At the r²SCAN level, hexagonal manganese mononitride (P63/mmc) shows a largest on-site spin moment (sphere-integrated) of 3.20 μB. When MnN (θ, tetragonally distorted rocksalt, I4/mmm) is measured, the ordered moment is 3.3 μB (for Mn, 298 K, neutron powder diffraction).
According to r²SCAN+rVV10, monoclinic niobium(III) iodide (C2/c) has a largest on-site spin moment (sphere-integrated) of 1.14 μB.
At the r²SCAN level, orthorhombic NiUSi (Pnma) shows a largest on-site spin moment (sphere-integrated) of 2.01 μB.
According to r²SCAN+rVV10, FeVSe3 (P21) has a largest on-site spin moment (sphere-integrated) of 3.27 μB and an energy of the lowest competing magnetic order relative to the lowest altermagnetic order of -94 meV per magnetic atom.
According to r²SCAN, CoSn (P6/mmm) has a largest on-site spin moment (sphere-integrated) of 1.11 μB.
According to r²SCAN, monoclinic Pd2Cr3 (C2/m) has a largest on-site spin moment (sphere-integrated) of 3.14 μB.
At the r²SCAN+rVV10 level, Cs2CoMnSe4 (C2/c) shows a largest on-site spin moment (sphere-integrated) of 3.48 μB.
According to r²SCAN+U+rVV10, K2Hg2NiBr8 (C2/m) has a largest on-site spin moment (sphere-integrated) of 1.64 μB.